DFT results

process H2O + SiH(GeH3)2(SiH3) → SiH(OH)(GeH3)2 + SiH4 in the aqueous phase, undissociated solutes at 1 mol L⁻¹ in pure water, no explicit solvent molecules by PBE0-D3(BJ)/SMD//B3LYP-D4 (remark: checked against only a few measurements) → ΔG of reaction (25 °C) -42.4 kJ mol⁻¹
aqueous reaction HF + [SiF3(OB(OH)3)]⁻ → SiF4 + [B(OH)4]⁻, undissociated solutes at 1 mol L⁻¹ in pure water, no explicit solvent molecules by ωB97M-V/SMD//B3LYP-D4 (remark: ωB97M-V favors borates' fluorination far too much, to judge by measurements; the continuum hydrates HF too weakly; continuum solvation is poor at so high a charge) → ΔG of reaction (25 °C) 15.8 kJ mol⁻¹, ΔE_elec of reaction 24.3 kJ mol⁻¹
process HCl + Si(OH)3(OGa(OH)2(H2O)) → Si(OH)4 + GaCl(OH)2(H2O) in the aqueous phase, undissociated solutes at 1 mol L⁻¹ in pure water, no explicit solvent molecules by LC-ωPBE-D3(BJ)/SMD//B3LYP-D4 (remark: checked against only a few measurements) → ΔG of reaction (25 °C) -51.0 kJ mol⁻¹
process H2O + SiH2(OH)(SiH2PH2) → SiH2(OH)2 + SiH3(PH2) in the aqueous phase, undissociated solutes at 1 mol L⁻¹ in pure water, no explicit solvent molecules by r²SCAN-D4/SMD//B3LYP-D4 (remark: checked against only a few measurements) → ΔG of reaction (25 °C) -107.5 kJ mol⁻¹